According to DFT (LDA), SrHfO₃ in the perovskite structure with 1 Y and 1 F substituting for Hf and O, respectively, per 8 f.u. (lowest-energy configuration found, zero stress, space group P1, pseudocubic axes with a ≤ b ≤ c) (remark: not checked against measurements; includes local shifts around the defects) has a mean Hf polar displacement along the a axis of 0.013 Å, a site-averaged Hf polar displacement δ_b of 0.001 Å, an average polar shift of Hf in the c direction of 0.006 Å and an ionic polarisation using formal charges of 1.3 μC/cm². According to DFT-PBEsol, perovskite SrHfO3 with 1 Mg for Sr in 8 formula units (stress-free, space group Pm, pseudocubic axes a ≤ b ≤ c) (remark: not checked against measurements; includes local shifts around the defects) has a mean Hf polar displacement along the a axis of 0.026 Å, a site-averaged Hf polar displacement δ_b of 0.000 Å, an average polar shift of Hf in the c direction of 0.052 Å and an ionic polarisation using formal charges of 13.9 μC/cm². At the DFT-PBEsol level, Ruddlesden-Popper-type Sr₃Hf₂O₇ ((001) film at 0% biaxial strain, space group Cmc21, the ideal Ruddlesden-Popper cell's axes a ≤ b) (remark: not checked against measurements) shows a mean Hf polar displacement along the a axis of 0.015 Å, a site-averaged Hf polar displacement δ_b of 0.015 Å, an average polar shift of Hf in the c direction of 0.000 Å and an ionic polarisation using formal charges of 5.4 μC/cm². According to DFT-PBEsol, SrHfO₃ perovskite (2 Y_Sr + 1 Sr vacancy per 8 f.u.) (lowest-energy ordering sampled, stress-free Pm structure, pseudocubic axes labeled so that a ≤ b ≤ c) (remark: not checked against measurements; includes local shifts around the defects) has a mean Hf polar displacement along the a axis of 0.034 Å, a site-averaged Hf polar displacement δ_b of 0.000 Å, an average polar shift of Hf in the c direction of 0.036 Å and an ionic polarisation using formal charges of 12.4 μC/cm². At the DFT-PBEsol level, SrHfO₃ perovskite (2 La_Sr + 1 Sr vacancy per 8 f.u.) (lowest-energy ordering sampled, stress-free Pm structure, pseudocubic axes labeled so that a ≤ b ≤ c) (remark: not checked against measurements; includes local shifts around the defects) shows a mean Hf polar displacement along the a axis of 0.000 Å, a site-averaged Hf polar displacement δ_b of 0.010 Å, an average polar shift of Hf in the c direction of 0.010 Å and an ionic polarisation using formal charges of 3.5 μC/cm².